Task: estimate the DFT (r2SCAN) result for GaAlNP in R3m, No. 160 (at p = 2 GPa).
Answer: change in cell volume -1.682 %

Q: What does DFT-PBEsol give for Hf3CN2 in P-3m1?
A: The frequency of the lowest Γ-point optical mode (negative values denote imaginary frequencies) is 103.3 1/cm, the phonon-induced electrical resistivity parallel to the basal plane at 300 K is 12.13 uOhm cm, the phonon-induced electrical resistivity in the c direction at 300 K is 11.92 uOhm cm, the EPC constant λ is 0.573 and the electron MFP at 300 K is 7.342 nm.

Task: estimate the DFT (r2SCAN) result for Ca2MgPAs in Cmc21 (+2.4% biaxial strain in the (010) plane).
Answer: calculated direct gap E_g,dir 1.873 eV

Q: What does CHGNet 0.3.0 (machine-learned potential) give for A15 V3Pt in Pm-3n (+2.4% biaxial strain in the (001) plane)?
A: The strain energy is 9.986 meV/atom and the mean in-plane stress σ_∥ (positive = tensile) is 4.182 GPa.

Q: What does DFT-PBEsol give for MgCdPb2P4 in I-4, No. 82?
A: The V/N is 26 Å³ per atom.

Q: What does optB88-vdW give for Ti3MoCo2 in Fmm2, No. 42?
A: The DOS near E_F (about ±0.2 eV) is 1.288 states/eV per atom.

Q: What does hybrid DFT (HSE06) give for Pb3CdS2Se2 in R3m, No. 160 (uniaxial [11-20] strain of -4.5%)?
A: The mean lateral strain ε_lat is 2.786 %.

Task: estimate the hybrid DFT (HSE06) result for Zr2TiZn in P42/mmc, No. 131 (at the lattice parameters of Zr2TiAu).
Answer: calculated energy gap 0.0 eV

Task: estimate the optB88-vdW result for RbPtO6Cl in P312 (-0.5% uniaxial strain along [0001]).
Answer: strain energy 0.072 meV/atom and uniaxial normal stress (compression negative) -0.317 GPa

Task: estimate the rev-vdW-DF2 result for zirconium disulphide in P63mc, No. 186 (uniaxial [0001] strain of +2.4%).
Answer: strain energy 1.192 meV/atom and uniaxial normal stress (compression negative) 0.673 GPa

Task: estimate the MACE-MPA-0 (machine-learned potential) result for NiCu2Sn2 in P-6m2, No. 187 ([1-100], [0001] shear strain component = +1.2%).
Answer: frequency of the lowest Γ-point optical mode (negative values denote imaginary frequencies) 68.58 1/cm

Q: What does rigid-ion Morse (force field) give for zinc metasilicate in R3c, No. 161 (remark: without LO-TO splitting)?
A: The maximum zone-center phonon frequency (no LO-TO splitting) is 936 1/cm.